DFT results

Compound, Space group, System, Method, E_surf [J m-2]
(CO2)(TeF6), R-3, (02-21) surface, r2SCAN+rVV10, 0.11